Calculated properties

| Compound | Symmetry | Functional | Remark | Result |
|---|---|---|---|---|
| Ta3W5ReRu | P4mm, no. 99 | r²SCAN | - | volume 16.1 Å³ per atom |
| CsCuCl2 | I-4m2, no. 119 | r2SCAN+rVV10 | - | volume 25.8 Å³ per atom |
| Pd5Tl2Se2 | P4/mmm, no. 123 | r²SCAN | - | resistivity at 300 K of a square wire 8 nm wide in r2SCAN 64.5 μΩ cm |
| SrAu2GeS4 | I222, no. 23 | r2SCAN+rVV10 | - | formation energy -0.80 eV per atom |
| DyTl2In2 | Cmmm, no. 65 | r²SCAN | 4f levels left out | calculated band gap 0.00 eV |
| La4PdTl12 | Im-3m, no. 229 | r2SCAN, at 300 K with vibrations | - | volume at 300 K with vibrations by r2SCAN 28.26 Å³ per atom |
| Li3Cu2SbO6 | C2/c, no. 15 | harmonic phonons (r2SCAN, with PBEsol's Born charges) | - | lowest optical phonon at Γ (negative if imaginary) by r2SCAN 61 cm⁻¹; highest phonon at Γ without the LO shift by r2SCAN 678 cm⁻¹; lowest phonon among the waves that double the cell (negative if imaginary) by r2SCAN 40 cm⁻¹; most imaginary phonon (negative, or 0 if there is none) by r2SCAN 0 cm⁻¹; top of the phonon spectrum by r2SCAN 684 cm⁻¹; mean phonon frequency by r2SCAN 353 cm⁻¹ |
| YNi4P2 | P42/mnm | r2SCAN+rVV10 | - | volume 12.6 Å³ per atom |
| Ca2BiO2Br3 | Cmcm, no. 63 | PBE+D3 | - | volume 23.6 Å³ per atom |
| Cs2Au2Hg | Cm, no. 8 | r²SCAN | - | formation energy -0.27 eV per atom |
| LuBiMoO6 | Pca21, no. 29 | PBEsol | - | largest longitudinal piezoelectric stress coefficient 1.92 C/m²; largest longitudinal piezoelectric strain coefficient 15.5 pC/N; largest longitudinal piezoelectric voltage coefficient 69.4 mV m/N; largest piezoelectric shear coefficient 29.5 pC/N; hydrostatic piezoelectric coefficient 14.0 pC/N; largest coupling of a longitudinal thickness vibration 11.4 % |
| YCu4Zn | P-6m2, no. 187 | PBE | - | net magnetic moment 0.00 μB per atom |